Computed values

crystal, symmetry, system, method, remark, mean Fermi velocity [×10⁵ m/s]
Li5Ni3N3, P-62m, r2SCAN structure, LAK, -, 6.16
CrB-type scandium monosilicide, -, "r2SCAN structure, axes c < a < b", DFT-PBEsol, -, 4.51
IrLiB, Fddd, "r2SCAN structure, axes a < b < c", r²SCAN with spin–orbit coupling, -, 4.65
Nb2Se, C2/m, "r2SCAN structure, axes b < c < a", hybrid DFT (HSE06), -, 3.64
Rh7Mg4As6, Im-3m, r2SCAN structure, DFT (r2SCAN), -, 3.70
TaInS2, P6_3/mmc, r2SCAN structure, hybrid DFT (HSE06), "without dispersion, so weakly bound layers or chains may lie too far apart", 5.80
La2C2Cl, C2/c, "r2SCAN structure, axes b < c < a", hybrid DFT (HSE06), -, 8.40
C15 Bi2Cs, -, r2SCAN structure, DFT-PBEsol, "without dispersion, so weakly bound layers or chains may lie too far apart", 10.2
InMg, P4/mmm, r2SCAN structure, LAK, -, 15.4
Ga2V3N, P4_132, r2SCAN structure, DFT-PBEsol, "a lower, magnetic state may exist", 1.48
RuMo2B2, Pnnm, "r2SCAN structure, axes c < a < b", DFT-PBEsol, -, 3.10
Ir3Ge7-type molybdenum antimonide, -, r2SCAN structure, DFT-PBEsol, -, 2.50
PtScGe, Pnma, "r2SCAN structure, axes b < a < c", LAK, -, 5.79
D022 niobium trialuminide, -, r2SCAN structure, r²SCAN with spin–orbit coupling, -, 3.88
D0a Pt3Nb, -, "r2SCAN structure, axes a < c < b", r²SCAN with spin–orbit coupling, -, 3.82
PtCaSi, P2_1/c, "r2SCAN structure, axes b < a < c", r²SCAN with spin–orbit coupling, -, 4.99
Ag4Lu, I4/m, r2SCAN structure, hybrid DFT (HSE06), -, 9.10
P-AlTi3C, -, r2SCAN structure, DFT (r2SCAN), the lattice has imaginary phonons at 295 K in one or more functionals, 3.30
Mg2BaLi2Ge2, R-3m, r2SCAN structure, hybrid DFT (HSE06), "its Fermi surface is small, so slight doping could change this greatly", 2.53
LuRhIn, Pnma, "r2SCAN structure, axes b < a < c", hybrid DFT (HSE06), -, 6.41
α-molybdenum disilicide, I4/mmm, r2SCAN structure, DFT-PBEsol, -, 6.11
AlBaGe, P-6m2, r2SCAN structure, r²SCAN with spin–orbit coupling, the lattice has imaginary phonons at 295 K in one or more functionals, 5.34
simple cubic antimony, -, r2SCAN structure, hybrid DFT (HSE06), "without dispersion, so weakly bound layers or chains may lie too far apart; the lattice has imaginary phonons at 295 K in one or more functionals", 18.2
tin triphosphide (SnP3), R-3m, r2SCAN structure, DFT (r2SCAN), -, 7.60
nickel antimony sulfide (NiSbS), P2_13, r2SCAN structure, LAK, -, 3.61
Pd3Te2, Cmcm, "r2SCAN structure, axes a < c < b", DFT-PBEsol, -, 5.75
Os3MgB4, Cmcm, "r2SCAN structure, axes a < c < b", DFT (r2SCAN), -, 4.42
Y5Ge4, Cmce, "r2SCAN structure, axes b < c < a", r²SCAN with spin–orbit coupling, -, 3.53
Ti2ZrO, Cmmm, "r2SCAN structure, axes c < a < b", LAK, -, 4.12
D019 MgCd3, P63/mmc, r2SCAN structure, DFT-PBEsol, -, 11.4
Sr2LiGe3, Pnnm, "r2SCAN structure, axes c < a < b", LAK, -, 5.72
iridium ditelluride (IrTe2), C2, "r2SCAN structure, axes b < a < c", DFT (r2SCAN), "without dispersion, so weakly bound layers or chains may lie too far apart", 5.76